We ran HSE06 on a neutral gallium-site vacancy (VGa) (site 4 of 7) in Ga₇NP₂As₄ (#1) (28 atoms per supercell, pure elements as reference) (remark: doubtful: it includes the strain energy of another functional's geometry) and found that its E_form is 4.15 eV. When FeCoPd2 (I4/mmm) is calculated with EAM (force field) (remark: without LO-TO splitting), the ω_max(Γ) is 252 cm-1. We ran WC on the (100) surface of Li2PbGeSe4 (I-42m) (3.4 Å film) (remark: doubtful: it includes the strain energy of another functional's geometry) and found that its specific surface energy is 0.45 J m⁻². We ran HSE06+D3(BJ) on a 2D sheet of W₂S₃Te (#8) (thickness of 2 layers) and found that its calculated energy band gap is 1.00 eV. When intermetallic CaY₃(11-20) surface (#187) (slab thickness = 7.2 Å) is calculated with HISS, the N(E) within ~0.2 eV of EF is 1.253 states/eV per atom. When substitutional arsenic on the copper site (AsCu) in auricupride (AuCu₃) (1 of 24 replaced) is calculated with vdW-DF3-opt2, the N(E) within ~0.4 eV of EF is 0.318 states/eV per atom. When substitutional iodine on the tellurium site (ITe) (site 1 of 7) in mercury zinc telluride HgZn₆Te₇ (#1) (1 of 14 replaced) is calculated with r²SCAN+SOC (remark: doubtful: it includes the strain energy of another functional's geometry), the substitutional energy is 0.96 eV. When substitutional silver on the platinum site (AgPt) (site 2 of 4) in intermetallic Ti₂Pt₉Pd (#123) (1 of 18 replaced) is calculated with SCAN+rVV10 (remark: doubtful: it includes the strain energy of another functional's geometry), the substitutional energy is 1.16 eV. We ran HSE06 on a neutral lanthanum-site vacancy (VLa) in intermetallic LaRhGa₅ (#123) (28 atoms per supercell, pure elements as reference) (remark: doubtful: it includes the strain energy of another functional's geometry) and found that its E_form is 3.72 eV. We ran PBEsol on Y6AsSb5 (C2/m) and found that its N(E) within ~0.4 eV of EF is 0.169 states/eV per atom. We ran HSE06 on substitutional rhodium on the tungsten site (RhW) in D019 WIr₃ (1 of 6 replaced) and found that its N(E) within ~0.4 eV of EF is 0.513 states/eV per atom. We ran MACE-MPA-0 (machine-learned potential) on InAl₄P₄As(100) surface (#44) (slab thickness = 7.9 Å) and found that its specific surface energy is 0.71 J m⁻². When Sr2IrIn2 (C2/m) is calculated with r2SCAN, the N(E) within ~0.4 eV of EF is 0.612 states/eV per atom. When the indium gallium telluride InGaTe₂ (#164) is calculated with HISS, the calculated energy band gap is 1.14 eV. We ran sX-LDA on Ba₃SrLa₄N₄Se₄ (#1) and found that its calculated energy band gap is 1.72 eV. We ran r²SCAN+rVV10 on substitutional indium on the thallium site (InTl) in thallium gallium oxide TlGaO₂ (#46) (1 of 8 replaced) and found that its calculated max. energy gap near EF is 2.012 eV and its calculated energy of the lowest unoccupied state relative to the highest occupied state is 2.012 eV. When Mg5ZnGa6 (Immm) is calculated with N12, the N(E) within ~0.4 eV of EF is 0.353 states/eV per atom. When a neutral tin self-interstitial (Snᵢ) in zirconium tin sulfide Zr₅Sn₃S (#193) (36 atoms per supercell, pure elements as reference) is calculated with N12 (remark: doubtful: it includes the strain energy of another functional's geometry), the E_form is 4.51 eV. We ran LDA on the potassium hafnium oxide KHfO₃ (#15) (remark: doubtful: it includes the strain energy of another functional's geometry) and found that its E_f is -2.87 eV per atom. When the tin germanide Sn₃Ge₄ (#12) is calculated with r2SCAN, the a is 14.21 Å, the cell parameter along the b axis is 4.288 Å, the c-axis lattice parameter is 12.88 Å, the theoretical density is 5.501 g/cm³, the mean nearest-neighbor separation is 2.576 Å and the cell angle beta (conventional cell) is 95.85 degrees. When the (110) surface of CsCl-type CaPd (Pm-3m) (14.7 Å film) is calculated with r²SCAN-L, the work function is 3.07 eV. We ran rev-vdW-DF2 on substitutional selenium on the sulfur site (SeS) (site 2 of 3) in Y₆SiS₅ (#12) (20% Se substitution) and found that its N(E) within ~0.4 eV of EF is 0.379 states/eV per atom. We ran PBEsol on substitutional cadmium on the indium site (CdIn) (site 2 of 2) in In₂B₅N₇ (#8) (16.7% Cd substitution) (remark: doubtful) and found that its net μ_spin per cell is 0.333 μB and its maximum local spin moment is 0.068 μB. We ran r2SCAN on the (110) surface of Fe2CoPt2Ni (P4mm) (3.7 Å film) and found that its mean nearest-neighbor separation is 2.482 Å, its distance between the top and bottom atomic planes of the slab is 2.071 Å and its shortest interatomic contact is 2.365 Å.